Computed values

At the transition-state theory on r2SCAN+rVV10 level, the reaction MeSO3H → O3SMe* + H* (by O-H scission, opening one of the surface's Si-O bonds; MeSO3H = methanesulfonic acid) on amorphous SiO2 film surface with an areal OH density of 4.1/nm² (1.45 nm² supercell, gas pressure 10 Pa) (remark: this method missed its lab check on sticking probabilities; a lower path may exist; one patch of a glass that a learned potential made; the product can fall back, so it assumes a further step that takes 1 s; the slab has a lower form; with estimated vibrations) shows a lg(r_net / s⁻¹) per site, competing pathways excluded, T = 150 °C of -3.7, a lg(r_net / s⁻¹) per site, competing pathways excluded, T = 250 °C of -5.0, a lg(r_net / s⁻¹) per site, competing pathways excluded, T = 350 °C of -6.8 and a lg(r_net / s⁻¹) per site, competing pathways excluded, T = 450 °C of -8.1.
According to rev-vdW-DF2//r2SCAN+rVV10, the reaction Ru(chd)(CO)3 → Ru(chd)(CO)2* + CO* (Ru(chd)(CO)3 = tricarbonyl(1,3-cyclohexadiene)ruthenium) at a full inhibitor layer of butanal (bound by butanal → C4H7O* + ½ H2; 3.8 per nm²), less one molecule per cell, on pristine Ru(0001) (1.57 nm² periodic slab model) (remark: not checked against measurements; the inhibitors move aside, over an unknown barrier; the top may be a constrained point on the way into the layer) has a ΔE‡ relative to the separated reactants of 0.19 eV and an E_TS(inhibited) − E_TS(uninhibited), each at its best site of 3.62 eV.
According to PBEsol on r2SCAN+rVV10 geometries, a slab model of the monoclinic ZrO2 (010) surface (P21/c, free-standing, 6 cation layers) (with 2 adsorbed HF per face in a 27 Å² surface unit cell) (remark: not checked against measurements) has a surface energy σ (mean of both faces, relative to the crystal and free HF at 0 K) of -0.84 J/m2, an E_rel w.r.t. monoclinic P21/c bulk and HF(g) at 0 K of -235.2 meV per cation and a binding energy per adsorbed HF relative to the pristine film (negative for favorable binding) of -1.819 eV.
At the GGA-PBEsol level, S solute substituting for Mo at the screw dislocation with Burgers vector 1/2⟨111⟩ in molybdenum (Im-3m, No. 229) (dislocation with b = 1/2⟨111⟩ lying along ⟨111⟩, defect–image distance 8.1 Å along the line) (remark: the same calculation in r2SCAN missed its lab check in other metals) shows a binding energy to the dislocation (positive = attractive) of 1.04 eV.
At the rev-vdW-DF2 level, SiH2N(C(CH3)(NCH3))(CH3) adsorbed on Si-terminated IrSi(011) (axes b < a < c) (remark: this method missed its lab check) shows a ΔE_form (ref. CH4(g), NH3(g), SiH4(g), H2(g)) of 1.15 eV.
At the ωB97M-V//r2SCAN+rVV10 level, the reaction Al* + TMEDA(g) → Al(TMEDA)* (TMEDA = tetramethylethylenediamine) at a top Al atom (originally bonded to 4 F and 2 O) on amorphous AlOF (in a rebuilt form of the surface, 1.39 nm² cell) (remark: not checked against measurements; a state may be metastable; one site of one small amorphous model) shows a reaction energy for uptake of the ligand of -1.79 eV.
According to RPBE + Boltzmann transport, Au2Si2Y (I4/mmm, No. 139) (remark: the same calculation in r2SCAN missed its lab check) has an a-axis electron mean free path at 295 K, ρλ/ρ_ph of 9.19 nm, an electron mean free path λ along c at 295 K, from the ρλ product and the phonon-limited resistivity of 8.53 nm, an electron mean free path along [100], weighted by contribution to the current, at 295 K of 9.80 nm and a current-weighted electron mean free path along the c axis at 295 K of 8.87 nm.
According to RPBE//r2SCAN+rVV10, the reaction Si2H6(g) → SiH3* + SiH3* (dissociative adsorption; the two halves go to neighbouring atoms of two dimers in one row) at whichever two nearby dimer atoms give the lowest path (bare Ge and bare Ge) on clean Si(001)-2×1 terminated by a monolayer of Ge (2.36 nm² simulation cell) (remark: r2SCAN+rVV10 missed its lab check on barriers; a lower path may exist) has an activation barrier relative to the adsorbed state of 0.89 eV, a ΔE_TS with reactants at infinite separation as reference of 1.09 eV, a reverse reaction barrier of 1.92 eV and an E_a,overall (largest energy increase from any state to a later one) of 1.09 eV.
According to r2SCAN with HSE06 band edges, Ca on Al's site in α-Al2O3 (R-3c) (with the pure elements as reservoirs) (remark: not checked against measurements) has an E_form (E_F at midgap) of 2.49 eV and a ground-state defect charge for E_F − E_V = E_g/2 of -1 e.
According to ωB97M-V/SMD//B3LYP-D4 with 12 explicit outer waters, the aqueous equilibrium [Cu(SO4)(H2O)5] + SO4²⁻ ⇌ [Cu(SO4)2(H2O)4]²⁻ + H2O (ligand, in any protonation state: sulfate) (remark: this method missed its lab check; the method's mean absolute error on like measurements is 1.8 log units) has a log10 of the stability constant at 25 °C of 0.8 and a ΔG° of reaction at 25 °C of -4.3 kJ/mol.
At the DD-RSH-CAM level, C at an interstitial site in cubic yttria (Ia-3, No. 206) (remark: a lower state may be missing; this method missed its lab check) shows a most positive stable charge state of 4 e and a lowest stable charge state of -2 e.
At the PBEsol on HSE06 geometries level, substitutional N on the O site in hafnium orthosilicate (I41/amd, No. 141) (charge 0, spin 1/2, about Cs symmetry, nucleus: O with 1 Si at 1.62 Å and 2 Hf at 2.11 to 2.28 Å, 2.85 Å from the atom with the most spin, mean of 2 alike) shows an a_iso(¹⁷O) of -2.16 MHz, an axial component of the ¹⁷O hyperfine tensor, (A∥ − A_iso)/2 of -2.50 MHz, a ¹⁷O quadrupole coupling constant of -2.58 MHz and a net spin within the atom's Voronoi cell of 0.014 electrons.
At the r2SCAN ΔSCF on r2SCAN+rVV10 geometries level, a surface Ti atom (bonded to 8 Si, and to Cl of the adsorbate; level with the adsorbate-free surface's top heavy atom; one of 3 alike) beside intact adsorbed Si2Cl6 on bare, unpassivated (001) surface of the C54 polymorph of TiSi2 (coverage = 0.64/nm2) (remark: its lab check passed, but had no case like this; the thin slab distorts; the surface is metastable, as it has a lower form; partly dissociated, with a bond stretched by over 18%; at best metastable, as a reacted form is lower; a bond of the surface opens) shows a XPS chemical shift of Ti 2p3/2 from the substrate component of 0.59 eV, a Ti 2p3/2 XPS shift due to initial-state effects, measured from the substrate's own peak of 0.98 eV and a Ti 2p3/2 final-state shift vs. the substrate line of -0.39 eV.
At the r2SCAN+rVV10 level, an anatase TiO2 supercell of 16 formula units with 2 Ti replaced by In and 1 O vacancy (Pm-symmetry configuration, lowest in energy of those found, stress σ = 0) (remark: not checked against measurements) shows a mean Ti–X distance (X = bonded atom) of 1.939 angstrom, a d_min of Ti bonds of 1.755 angstrom, an effective coordination number (ECN) of titanium of 5.8, a maximum titanium offset with respect to its site in the ideal structure of 0.28 angstrom, a mean In–X distance (X = bonded atom) of 2.092 angstrom and a d_min of In bonds of 2.036 angstrom.
At the RPBE//rev-vdW-DF2 level, the dissociation of adsorbed CH2CHN into adsorbed CHCHN and H on the Al/Ni-terminated NiAl(110) surface (remark: not checked against measurements) shows an energy change of the surface reaction, each species adsorbed on its own of 0.30 eV.
At the ωB97X-D3(BJ) level, gaseous InMe(NMe2)2⁻ (doublet, anion of: bis(dimethylamido)(methyl)indium) shows a vibrational zero-point energy of 5.320 eV.
At the ωB97M-V without VV10//ωB97X-D3(BJ) level, gaseous GeCl(NMe2) (name: chloro(dimethylamido)germanium) (remark: not checked against measurements) shows an isotropic static electronic polarizability of 12.3 Å^3.
According to r2SCAN+rVV10, the reaction Si-O + HF → Si-F + H-O of one molecule with one Si-O bond in a-MgSiO3 (at one 1.7 Å bond picked as typical, with the attacked Si bonded to 4 O, and the leaving O to 2 Si and 1 Mg at angles of 110° and 111° to the bond, in the product) (remark: a learned potential made the glass; other bonds change too; the search may have missed a lower form) has a distance between the attacked Si and the leaving O of 3.46 angstrom, an interatomic distance from the attacked Si center to the F of the reacting molecule of 1.78 angstrom, a distance of the transferred hydrogen atom from the molecule's fluorine atom of 3.11 angstrom and an O···H distance (leaving atom to transferred atom) of 0.98 angstrom.
At the B2GP-PLYP-D3(BJ)//ωB97X-D3(BJ) level, electron-impact ion-pair formation from gas-phase Mn(CO)2 producing Mn(CO)⁻ and CO⁺ (remark: not checked against measurements; spin-contaminated) shows a reaction threshold energy from thermochemistry at 0 K of 14.54 eV.
According to r²SCAN, the P-F pair (P_Ge–F_i) in diamond-cubic germanium (using measured cell parameters, net charge 0) (remark: such values missed their lab check; one k-point can split like atoms by about 0.3 eV) has a Ge 2p E_B(defective) − E_B(pristine) in the initial-state picture for an atom 0.3 Å from the defect centre of 0.26 eV, an initial-state Ge 2p core-level binding-energy shift relative to the perfect crystal, averaged over 3 atoms 2.5 Å from the defect center of -0.12 eV, an initial-state Ge 2p core-level binding-energy shift relative to the perfect crystal, averaged over 3 atoms 3.9 Å from the defect center of 0.42 eV, an initial-state Ge 2p core-level binding-energy shift relative to the perfect crystal, averaged over 3 atoms 4.1 Å from the defect center of -0.10 eV, a Ge 2p E_B(defective) − E_B(pristine) in the initial-state picture for an atom 4.6 Å from the defect centre of 0.09 eV and an initial-state Ge 2p core-level binding-energy shift relative to the perfect crystal, averaged over 3 atoms 4.8 Å from the defect center of -0.13 eV.
According to r²SCAN, copper at the Σ5 (210)[001] symmetric tilt grain boundary in fcc rhodium (on a Rh site at a distance of 1.1 Å from the grain boundary plane, 1 solute atom per 0.81 nm² of boundary) (remark: this method missed its lab check) has an energy of the segregated solute minus that of the solute on a substitutional site in bulk Rh of -0.21 eV.
According to LC-ωPBE-D3(BJ)/SMD//B3LYP-D4, the aqueous cleavage of the Si-N bond of Si(NH2)3-N(SiH3)2 (a cluster model of silicon nitride) by NH3 (3 further explicit waters, etchant at 1 mol/L, an alternative to the lowest path found, associative path) (remark: this method missed its lab check; ωB97M-V's Si-N barriers are far below those from measured etch rates) has a Gibbs energy of activation at 25 °C taken as the largest increase from the reactants or any preceding minimum of 128.5 kJ/mol.
At the GGA-PBEsol level, the Ti–vacancy pair moving on the Au sublattice in face-centered cubic gold (path: the lowest for long-range travel) (remark: this method missed its lab check) shows a migration volume (positive if pressure raises the barrier) of 3.2 Å^3, a strain derivative of the migration barrier for biaxial strain in the (111) plane (tensile positive), minimum over orientations of -31 meV/%, a highest slope of migration energy vs. tensile biaxial strain in the (111) plane among hop orientations of -12 meV/%, a (∂E_m/∂ε)_min over orientations, uniaxial stress along [100], tension positive of -60 meV/% and a (∂E_m/∂ε)_max over orientations, uniaxial stress along [100], tension positive of 26 meV/%.
According to LAK on r2SCAN+rVV10 geometries, 2H-MoTe2 (P63/mmc) substitutionally doped with rhenium to 5.4×10²⁰ cm⁻³ (4.17% of the molybdenum sites) (bulk layered crystal, periodic array of neutral dopants, at the undoped r2SCAN+rVV10 lattice, site symmetry mm2, no spin-orbit coupling) (remark: not checked against measurements; another form is close in energy, and other methods may prefer it) has an energy of the conduction valley at K relative to the band edge (undoped host) of 0.172 eV, a change on doping in the energy of the conduction valley at K relative to the band edge of -0.033 eV, a depth of the valence valley at K below the valence band edge (undoped host) of 0.025 eV and a change on doping in the depth of the valence valley at K below the valence band edge of -0.015 eV.
According to RPBE + Boltzmann transport with electron-phonon scattering, L12 Ag3Mg (remark: the same calculation in r2SCAN missed its lab check) has a phonon-limited electrical resistivity at 295 K of 3.27 μΩ-cm and a λ_mfp at 295 K, from ρλ/ρ_e-ph of 27.2 nm.
At the harmonic transition-state theory on r2SCAN+rVV10//rev-vdW-DF2 level, the reaction CHCHCCHCH* + O* → CHCHCCHC* + OH* on the Ni(111) surface (remark: the same calculation in rev-vdW-DF2 missed its lab check on barriers) shows a log10(k_f/s⁻¹) at 200 °C, per site at unit coverages of -1.0, a log10(k_f/s⁻¹) at 300 °C, per site at unit coverages of 1.5, a log10(k_f/s⁻¹) at 400 °C, per site at unit coverages of 3.3 and a log10 k_b (s⁻¹ per site, unit coverages) at 300 °C of 2.8.
At the r2SCAN+rVV10//rev-vdW-DF2 level, the reaction SiH3N(CH3)2* → SiH2N(CH3)2* + H* on Si-terminated CoSi2(111) (remark: the same calculation in rev-vdW-DF2 missed its lab check; the saddle is mainly another motion than the bond's breaking) shows an activation energy (E_a) relative to the adsorbed reactant state of 0.33 eV and a transition-state energy referenced to the vapor-phase reactant of -0.82 eV.
According to ωB97M-V/SMD//B3LYP-D4 with no outer waters and a literature proton hydration energy, the aqueous equilibrium [Ag(H2O)5]⁺ ⇌ [Ag(OH)(H2O)] + 3 H2O + H⁺ (remark: this method missed its lab check; the method's mean absolute error on like measurements is 4.1 log units; a structure keeps a stray imaginary mode) has a pKa (25 °C) of 8.7 and a ΔG° of reaction at 25 °C of 49.6 kJ/mol.
According to scalar-relativistic r2SCAN, an isolated pair of neutral Zn and Te atoms (lowest electronic state found) has a HOMO energy at 0.3 Å of -3.52 eV, a HOMO energy at 0.35 Å of -3.58 eV, a HOMO energy at 0.4 Å of -4.13 eV, a HOMO energy at 0.45 Å of -2.23 eV, a HOMO energy at 0.5 Å of -2.92 eV and a HOMO energy at 0.6 Å of -1.81 eV.
According to HSE06, a Ge DB (back bonds: 2 Ge, 1 O) + F near the HfO2/Ge(001) interface (0.3 Å from the bottom HfO2/Ge(001) interface (interface 2), on the Ge side) (remark: one site in one model; the site was built around H, so may be tight; a lower structure may be missing; not checked against measurements) has an E_b (positive if bound) vs. F_i at a depth of 7.1 Å in Ge, at E_F = E_v(Ge) of 1.97 eV, a fluorine binding energy relative to its interstitial position 7.1 Å into the germanium (Fermi energy at the centre of the Ge band gap, positive if favourable) of 1.46 eV and a BE vs. interstitial F at depth 7.1 Å in Ge (E_F at Ge CB edge, positive = bound) of 0.79 eV.
According to PBEsol ΔSCF on r2SCAN+rVV10 geometries, a surface Ru atom (bonded to 6 Al and 4 Ru, and to 2 C of the adsorbate; 0.2 Å above the adsorbate-free surface's top heavy atom; one of 2 alike) beside intact adsorbed aniline on bare RuAl(110) surface (coverage = 1.00/nm2) (remark: its lab check passed, but had no case like this) has a XPS chemical shift of Ru 3d5/2 from the substrate component of 0.21 eV.
At the scalar-relativistic LDA level, a free pair of neutral neon and sodium atoms (lowest-energy electronic solution found, vs. two non-interacting atoms) (remark: not checked against measurements) shows an interaction energy at a separation of 0.8 Å of 80.96 eV, an interaction energy at a separation of 0.9 Å of 54.37 eV, an interaction energy at a separation of 1 Å of 33.82 eV, an interaction energy at a separation of 1.1 Å of 20.58 eV, an interaction energy at a separation of 1.2 Å of 12.48 eV and an interaction energy at a separation of 1.3 Å of 7.556 eV.